Q: What does TASK give for monoclinic Rb₂TeBr₂Cl₂I₂ (C2/m)?
A: The direction-averaged hole mass m_h (harmonic mean) is 1.217 m₀.